Calculated properties

Within DFT-PBE, antifluorite Be2B is found to have a formation energy of 0.05 eV/atom. Experiment gives it a formation enthalpy of -16.7 kcal/mol (298 K). Within MACE-MPA-0+D3(BJ) (machine-learned potential), a 2D sheet of rhombohedral Sb2SSeTe (No. 160) (thickness 1 layer) is found to have a formation energy of -0.18 eV/atom.